Computed values

Cs2CuVSe4 (space group Fddd) / r²SCAN+rVV10 shifted to the HSE06 gap / refractive index for 589 nm light polarised parallel to the a-axis: 2.93 / index of refraction along b at a wavelength of 589 nm: 2.58 / nc(589 nm): 2.51
Al2Pt2Y (space group I4/mmm, tetragonal) / r²SCAN / G: 28.6 GPa / modulus of elasticity: 80.2 GPa / lateral contraction ratio ν: 0.40 / density: 9.60 g/cm^3 / bulk modulus under hydrostatic loading: 135 GPa / universal anisotropy index (5G_V/GR + KV/KR − 6): 2.0
Ni2Rh7Ru2 (space group P-1, triclinic) / r²SCAN / avg. Bader vol. (Ni): 10.5 Å³ / avg. Bader vol. (Ru): 13.5 Å³ / avg. Bader vol. (Rh): 13.9 Å³
AsPRh (space group P2_1/c, monoclinic) / r²SCAN / energy spacing of the two uppermost valence bands: 0.62 eV
Hf6RuSb2 (space group P-62m) / r²SCAN / heat of formation: -0.55 eV atom⁻¹
CsH3O8Se2 (space group P2_1/c, monoclinic) / r²SCAN / G: 6.5 GPa / modulus of elasticity: 17.0 GPa / lateral contraction ratio ν: 0.30 / density: 3.28 g/cm^3 / bulk modulus under hydrostatic loading: 13.9 GPa / universal anisotropy index (5G_V/GR + KV/KR − 6): 1.2
In5LuRh (space group P4/mmm, tetragonal) / r²SCAN / ε′(633 nm): -1.7 / ε″(633 nm): 26
AmKO12W4 (space group P4/mmm, tetragonal) / r²SCAN+U / zz component of the K electric-field-gradient tensor in its principal axis system: 0.31 ×10²¹ V/m² / EFG asymmetry parameter η at the K site: 0.02 / modulus of the potassium nuclear quadrupole coupling e²Qq/h: 0.453 MHz / highest K NQR frequency: 0.226 MHz / zz component of the W electric-field-gradient tensor in its principal axis system: -3.94 ×10²¹ V/m² / EFG asymmetry parameter η at the W site: 0.33